Calculated properties

With PET-OMat-S (machine-learned potential), we obtain for AlBNP in P3m1 (+2% biaxial strain in the (0001) plane) an energy relative to the unstrained cell of 11.11 meV/atom and a mean in-plane stress, positive in tension of 7.312 GPa.
With DFT (LDA), we obtain for Sr₂NbSnO₆ in #123 a density of states within about 0.2 eV of the Fermi level of 0.406 states/eV per atom.
With CHGNet 0.3.0 (machine-learned potential), we obtain for ordered CdTe₀.₅Se₀.₅ in #115 (-3% isotropic strain within the (001) plane) an energy relative to the unstrained cell of 2.620 meV/atom and a mean in-plane stress, positive in tension of -0.429 GPa.
With rev-vdW-DF2, we obtain for Sn₂OF₂ in #12 a mean electron effective mass of 0.66 m_e.
With DFT-PBEsol, we obtain for PbSn₄S₅ in #139 (+1.5% isotropic strain within the (001) plane) a lattice constant a of 4.146 Å, a lattice constant c of 28.80 Å, a density of 5.649 g/cm³, a mean distance to the nearest neighbour of 2.844 Å, a shortest distance from S to its first shell of neighbours of 2.817 Å and a longest distance from S to its first shell of neighbours of 2.945 Å. In experiments on unstrained PbSn4S5 (montesite), the density is 5.66 g/cm³ (natural, massive; species status uncertain).
Calculations on 312 MAX phase Ti₃C₂Ge (-0.75% isotropic strain within the (0001) plane) with MACE-MPA-0 (machine-learned potential) (remark: without LO-TO splitting) yield a highest zone-center phonon frequency of 683 cm-1. Measurements on unstrained Ti3C2Ge (P63/mmc) find a highest zone-centre phonon of 664 cm⁻¹ (highest Raman-active mode, A1g, Raman spectroscopy).
Calculations on ordered Mg₀.₂₅Zn₀.₇₅O in #156 (+1.5% [0001] uniaxial strain) with DFT-PBEsol yield a volume of 11.9 Å³/atom.
With SevenNet-l3i5 (machine-learned potential), we obtain for LaAu2 in Imma a volume of 24.5 Å³/atom.
Calculations on BaSnO₂S in #123 (at 8 gigapascals) with PBE+D3 yield a volume of 17.2 Å³/atom.
Calculations on Cs2HfZrBr6 in P-3m1 with DFT-PBEsol yield a formation energy of -1.51 eV/atom.
With DFT-PBEsol, we obtain for LaTiAl₂O₆ in #123 (remark: doubtful: it includes the strain energy of another functional's geometry) a formation energy of -2.89 eV/atom.
With DFT-r2SCAN, we obtain for Ti₂Ni₂AlP in #160 a mean electron effective mass of 0.98 m_e.
With PBE+D3(BJ), we obtain for ordered Sn₀.₂Si₀.₈C in #160 (-0.75% isotropic strain within the (101̄0) plane) a hole mass (harmonic mean over directions) of 0.602 m_e.
With DFT-PBEsol, we obtain for MgZnHf2O6 in R3 (-2.4% biaxial strain in the (0001) plane, other dimensions held) an energy relative to the unstrained cell of 20.55 meV/atom and a mean in-plane stress, positive in tension of -12.24 GPa.
With DFT-PBE, we obtain for a 2D slab of As₂Te₃ an electron affinity of 4.22 eV.
With DFT-PBEsol, we obtain for Mo₃B in #63 a volume of 12.9 Å³/atom.